We ran SevenNet-l3i5 (machine-learned potential) on Co$_{\mathrm{Cu}}$ (site 1 of 2) in Cu$_2$InAlS$_4$ (copper indium aluminum sulfide) [I$\bar{4}$] (substitution level 1/8) and found that its substitutional energy is 0.69 eV.
We ran DFT-PBEsol on P$_{\mathrm{O}}$ in CdIn$_2$O$_4$ (cadmium indium oxide) [I4$_1$/amd] (substitution level 1/16) and found that its substitutional energy is 4.94 eV.